Computed values

crystal & symmetry & method & result \\
\hline
orthorhombic K2InCl3 & Pmmn, no. 59 & r2SCAN+rVV10 & electron DOS effective mass 2.7 m_e; effective DOS N_c (T = 300 K) 1.1e+20 per cm³; CB1–CB2 separation 0.00 eV; effective mass of holes 1.0 m_e; valence band DOS mass 3.6 m_e; effective density of states in the valence band at 300 K 1.7e+20 per cm³ \\
hexagonal Zr4AuC2P & P-6m2, no. 187 & r2SCAN & E_F-referenced center of mass of the occupied P 3p partial DOS -3.03 eV \\
triclinic C18H15FN2O2 & P-1, no. 2 & r2SCAN+rVV10 shifted to the HSE06 gap & long-wavelength refractive index 1.78; ε_∞ 3.17; n at 589 nm 1.83; zero-frequency electronic birefringence Δn(0) 0.322; Δn(589 nm) 0.374; reciprocal dispersive power 20 \\
monoclinic La4GeAs2Se & P2/m, no. 10 & r2SCAN+rVV10 & Fermi-level DOS projected onto La 5d orbitals (per eV per La atom) 0.12; Fermi-level DOS projected onto La 4f orbitals (per eV per La atom) 0.024; Fermi-level DOS projected onto Ge 4s orbitals (per eV per Ge atom) 0.001; Fermi-level DOS projected onto Ge 4p orbitals (per eV per Ge atom) 0.28; Fermi-level DOS projected onto As 4s orbitals (per eV per As atom) 0.001; Fermi-level DOS projected onto As 4p orbitals (per eV per As atom) 0.063 \\
monoclinic C18H9BO3 & C2/c, no. 15 & r2SCAN+rVV10 & cell volume per atom 9 Å^3/atom \\
4H-barium ruthenium trioxide & - & r2SCAN & DOS at the Fermi level 0.33 per eV per atom \\
diaboleite (Pb2Cu(OH)4Cl2) & - & r2SCAN+U+rVV10 & EFG tensor eigenvalue V_zz for O 10.1 ×10²¹ V/m²; η_Q(O) 0.18; absolute value of eQV_zz/h at the oxygen nucleus 6.27 MHz; highest nuclear quadrupole resonance frequency of oxygen 1.87 MHz; EFG tensor eigenvalue V_zz for H 4.00 ×10²¹ V/m²; η_Q(H) 0.00 \\
hexagonal Ba3Nb6Si4O26 & P-62m, no. 189 & r2SCAN + spin-orbit coupling & r2SCAN gap with SOC 2.92 eV \\
tetragonal BaIrSnGe2 & I4mm, no. 107 & r2SCAN & 5p-projected electron count per Ba site in the occupied bands 5.9; E_F-referenced center of mass of the occupied Ba 5p partial DOS -13.31 eV; 5d-projected electron count per Ir site in the occupied bands 8.2; E_F-referenced center of mass of the occupied Ir 5d partial DOS -2.66 eV; 5s-projected electron count per Sn site in the occupied bands 1.5; E_F-referenced center of mass of the occupied Sn 5s partial DOS -7.26 eV \\
hexagonal La2PtIn3 & P63/mmc, no. 194 & r2SCAN & elastic constant C11 126 GPa; elastic constant C12 50.4 GPa; elastic constant C13 53.6 GPa; elastic constant C33 134 GPa; elastic constant C44 40.9 GPa \\
monoclinic Ce2BeSiC & P21/m, no. 11 & r2SCAN & saturation magnetization 0.21 T; spin polarization P at the Fermi energy 72 % \\
EuSO4 & Pnma & r2SCAN & 2p-projected electron count per O site in the occupied bands 4.6; O 2p-band center vs. VBM (occupied states) -7.27 eV \\